Calculated properties

r²SCAN+U gives Fe2GeO5 [P1] an energy gain of the most stable spin configuration, collinear or otherwise, over ferromagnetic alignment of 134 meV per magnetic atom.
r2SCAN meta-GGA predicts that Na2Fe5O8 [C2, No. 5] has an energy gain of the most stable spin configuration, collinear or otherwise, over ferromagnetic alignment of 382 meV per magnetic atom.
r2SCAN meta-GGA gives allabogdanite (Fe2P) [Pnma, No. 62] an energy gain of the most stable spin configuration, collinear or otherwise, over ferromagnetic alignment of 0.0 meV per magnetic atom.
r2SCAN meta-GGA predicts that Mn6Au2Sn [P4/mmm, No. 123] has an energy gain of the most stable spin configuration, collinear or otherwise, over ferromagnetic alignment of 265 meV per magnetic atom.
r²SCAN+U gives CrMoO3 [R3c] an energy gain of the most stable spin configuration, collinear or otherwise, over ferromagnetic alignment of 87 meV per magnetic atom.
r²SCAN+rVV10 gives Mn2Fe6O11 [P1, No. 1] an energy gain of the most stable spin configuration, collinear or otherwise, over ferromagnetic alignment of 248 meV per magnetic atom.
DFT-LDA gives Mn3As [Cmcm] an energy gain of the most stable spin configuration, collinear or otherwise, over ferromagnetic alignment of 223 meV per magnetic atom.
r²SCAN+U gives Fe2O3 [C2, No. 5] an energy gain of the most stable spin configuration, collinear or otherwise, over ferromagnetic alignment of 241 meV per magnetic atom.
r2SCAN meta-GGA predicts that Mn4PbSb3 [P63/mmc, No. 194] has an energy gain of the most stable spin configuration, collinear or otherwise, over ferromagnetic alignment of 0.0 meV per magnetic atom.
r2SCAN meta-GGA predicts that Cu2Fe5S8 [P1] has an energy gain of the most stable spin configuration, collinear or otherwise, over ferromagnetic alignment of 418 meV per magnetic atom.
r2SCAN meta-GGA predicts that RbMnFeS3 [C2221] has an energy gain of the most stable spin configuration, collinear or otherwise, over ferromagnetic alignment of 571 meV per magnetic atom.